Simulation summary

PET-OMAD-S (machine-learned potential) gives HfZrAl (P63/mmc) an average volume per atom of 19.7 Å³ per atom.